## bilayer dielectric (dipole strength +0.3 V) of 1.6 nm SiO$_{2}$ capped with 2 nm HfO$_{2}$ containing isolated tin atoms
HSE06 results
binding energy (BE): 0.000 eV

## N2 on NaF(001)
CCSD(T) embedded in MP2 and periodic PBE-D3 results
binding energy (BE): 0.0801 eV

## H$_{2}$O/MgO(001) (ε = −1%)
VASP (PBE-D3) results
binding energy (BE): 0.513 eV

## NaF(001) surface with adsorbed CO
CCSD(T) embedded in MP2 and periodic PBE-D3 results
binding energy (BE): 0.0694 eV

## C2H4 on Ca in MgO(001) at −3% strain
PySCF (PBE0-D3 in an embedded cluster) results
binding energy (BE): 0.335 eV

## CO bound to the Zn atom in the +2% strained MgO(001) surface
VASP (PBE-D3) results
binding energy (BE): 0.174 eV

## CH4 on Ca in MgO(001)
CCSD(T) embedded in MP2 and periodic PBE-D3 results
binding energy (BE): 0.170 eV